Computed values

* amorphous In-Ga-Zn oxide (In:Ga:Zn = 3:1:1), O atom (neighbours Ga at 1.83 Å (which has 4 O), Zn at 2.02 Å (4 O), In at 2.22 Å (5 O), In at 2.41 Å (6 O); 3.08 Å from the defect) at an O vacancy (charge +2; the missing O was bonded to 2 In, 1 Ga and 1 Zn; nearest metals Zn at 2.1 Å, In at 2.5 Å, In at 2.5 Å, Ga at 2.7 Å and In at 3.5 Å), 1 eV broadening, energy scale calibrated to ZnO's measured peak: LAK with a full core hole on r²SCAN geometries (remark: such values missed their lab check; a learned potential made the glass; includes a lasting rearrangement of the glass) onset of the O K-edge absorption (where the cross-section reaches 0.25 Mb) 532.07 eV, centroid of the O K-edge absorption (over 528 to 548 eV) 538.35 eV, peak energy of the O K-edge absorption (1st of 2 peaks) 534.7 eV, peak energy of the O K-edge absorption (2nd of 2 peaks) 541.8 eV
* a-InGaZnO (In:Ga:Zn = 1:1:2), O atom (neighbours Zn at 1.91 Å (which has 4 O), In at 2.05 Å (5 O), In at 2.26 Å (6 O)), non-defective cell, melt-quench realization 1, spectrum broadened by 1 eV, photon energies calibrated using the experimental ZnO peak: LAK with a full core hole on r²SCAN geometries (remark: such values missed their lab check; a learned potential made the glass) onset of the O K-edge absorption (where the cross-section reaches 0.25 Mb) 530.97 eV, centroid of the O K-edge absorption (over 528 to 548 eV) 538.21 eV, peak energy of the O K-edge absorption (1st of 4 peaks) 533.3 eV, peak energy of the O K-edge absorption (2nd of 4 peaks) 536.2 eV, peak energy of the O K-edge absorption (3rd of 4 peaks) 538.7 eV, peak energy of the O K-edge absorption (4th of 4 peaks) 546.7 eV
* amorphous-phase InGaZnO4, random O atom, non-defective: r²SCAN with a full core hole (remark: such values missed their lab check; a learned potential made the glass) onset of the O K-edge absorption (where the cross-section reaches 0.25 Mb, with 1 eV broadening, calibrated to ZnO's measured peak, mean over the 3 sites where it's bonded to 2 In and 2 Zn) 531.76 eV, onset of the O K-edge absorption (where the cross-section reaches 0.25 Mb, with 1 eV broadening, calibrated to ZnO's measured peak, mean over the 3 sites where it's bonded to 3 In and 1 Ga) 532.17 eV, onset of the O K-edge absorption (where the cross-section reaches 0.25 Mb, with 1 eV broadening, calibrated to ZnO's measured peak, mean over the 5 sites where it's bonded to 3 In and 1 Zn) 531.77 eV, onset of the O K-edge absorption (where the cross-section reaches 0.25 Mb, with 1 eV broadening, calibrated to ZnO's measured peak, mean over the 5 sites where it's bonded to 1 In and 2 Ga) 532.36 eV, onset of the O K-edge absorption (where the cross-section reaches 0.25 Mb, with 1 eV broadening, calibrated to ZnO's measured peak, mean over the 3 sites where it's bonded to 1 In, 2 Ga and 1 Zn) 532.73 eV, onset of the O K-edge absorption (where the cross-section reaches 0.25 Mb, with 1 eV broadening, calibrated to ZnO's measured peak, mean over the 11 sites where it's bonded to 1 In, 1 Ga and 1 Zn) 531.85 eV
* a-InGaZnO (In:Ga:Zn = 4:1:1), O atom (neighbours Ga at 1.83 Å (which has 5 O), In at 2.09 Å (6 O), In at 2.18 Å (5 O)), non-defective cell, melt-quench realization 3, spectrum broadened by 1 eV, photon energies calibrated using the experimental ZnO peak: r²SCAN with half a core hole (remark: such values missed their lab check; a learned potential made the glass) onset of the O K-edge absorption (where the cross-section reaches 0.25 Mb) 531.95 eV, centroid of the O K-edge absorption (over 528 to 548 eV) 538.81 eV, peak energy of the O K-edge absorption (1st of 2 peaks) 534.1 eV, peak energy of the O K-edge absorption (2nd of 2 peaks) 538.2 eV